Simulation summary

At the r2SCAN+rVV10//rev-vdW-DF2 level, an adlayer of CH3 on Al-terminated NiAl(100) (1.0 nm² cell) (remark: not checked against measurements) shows an adsorption energy per adsorbate averaged over the adlayer, 11.0 per square nanometre, negative if bound of -2.01 eV. At the optB88-vdW//rev-vdW-DF2 level, a P(CH3)3 overlayer on the Al/Cu-terminated η2-CuAl(001) surface, indexed with b < c < a (simulation cell of 1.23 nm² in the surface plane) (remark: not checked against measurements) shows an adsorption energy per adsorbate averaged over the adlayer, 0.8 per square nanometre, negative if bound of -1.42 eV, an adsorption energy per adsorbate averaged over the adlayer, 1.6 per square nanometre, negative if bound of -1.40 eV, an adsorption energy per adsorbate averaged over the adlayer, 2.4 per square nanometre, negative if bound of -1.32 eV and an adsorption energy per adsorbate averaged over the adlayer, 3.2 per square nanometre, negative if bound of -1.12 eV. At the rev-vdW-DF2 level, an adlayer of vtms on Al/Cu-terminated θ-CuAl2(101) (1.41 nm² cell, vtms: vinyltrimethylsilane, SiC5H12) (remark: not checked against measurements; a forced packing, past saturation) shows an adsorption energy per adsorbate averaged over the adlayer, 3.6 per square nanometre, negative if bound of -0.44 eV. At the RPBE//rev-vdW-DF2 level, AlF adlayer on Al-terminated D0_23 ZrAl3(110) (simulation cell of 1.47 nm² in the surface plane) (remark: not checked against measurements) shows an adsorption energy per adsorbate averaged over the adlayer, 0.7 per square nanometre, negative if bound of -1.47 eV, an adsorption energy per adsorbate averaged over the adlayer, 10.2 per square nanometre, negative if bound of -1.59 eV, an adsorption energy per adsorbate averaged over the adlayer, 12.2 per square nanometre, negative if bound of -1.47 eV, an adsorption energy per adsorbate averaged over the adlayer, 12.9 per square nanometre, negative if bound of -1.44 eV and an adsorption energy per adsorbate averaged over the adlayer, 13.6 per square nanometre, negative if bound of -1.40 eV. According to rev-vdW-DF2, NH3 adsorbed on Rh(100) (simulation cell of 1.16 nm² in the surface plane) has an adsorption energy per adsorbate averaged over the adlayer, 0.9 per square nanometre, negative if bound of -1.17 eV, an adsorption energy per adsorbate averaged over the adlayer, 3.4 per square nanometre, negative if bound of -0.99 eV, an adsorption energy per adsorbate averaged over the adlayer, 5.2 per square nanometre, negative if bound of -0.82 eV and an adsorption energy per adsorbate averaged over the adlayer, 6.9 per square nanometre, negative if bound of -0.69 eV. At the rev-vdW-DF2 level, an adlayer of NO on Si/Ti-terminated Ti5Si3(0001) (1.44 nm² cell) (remark: not checked against measurements; the program warned about an electronic state) shows an adsorption energy per adsorbate averaged over the adlayer, 0.7 per square nanometre, negative if bound of -4.75 eV, an adsorption energy per adsorbate averaged over the adlayer, 1.4 per square nanometre, negative if bound of -4.74 eV, an adsorption energy per adsorbate averaged over the adlayer, 4.2 per square nanometre, negative if bound of -3.63 eV, an adsorption energy per adsorbate averaged over the adlayer, 5.6 per square nanometre, negative if bound of -3.33 eV and an adsorption energy per adsorbate averaged over the adlayer, 6.9 per square nanometre, negative if bound of -3.12 eV. According to optB88-vdW//rev-vdW-DF2, MoO3 adsorbed on Mo(321) (simulation cell of 1.11 nm² in the surface plane) (remark: not checked against measurements; at best metastable in rev-vdW-DF2; lies above a mixture of thinner and denser layers in rev-vdW-DF2) has an adsorption energy per adsorbate averaged over the adlayer, 1.8 per square nanometre, negative if bound of -7.22 eV and an adsorption energy per adsorbate averaged over the adlayer, 2.7 per square nanometre, negative if bound of -7.35 eV. According to rev-vdW-DF2, an adlayer of NO on Al/Ru-terminated RuAl(110) (1.01 nm² cell) (remark: not checked against measurements; at best metastable in rev-vdW-DF2) has an adsorption energy per adsorbate averaged over the adlayer, 9.9 per square nanometre, negative if bound of -2.48 eV and an adsorption energy per adsorbate averaged over the adlayer, 15.8 per square nanometre, negative if bound of -1.71 eV.